{"formula": "D022 NbNi3", "case": "(112) facet", "xc": "PET-MAD, on structures that it relaxed and DFT didn't", "remark": "on (112), O next to Nb, H to Ni", "H2O dissociation final-state energy E_FS (adjacent fragments, ML potential energies and geometries) [eV]": -1.79}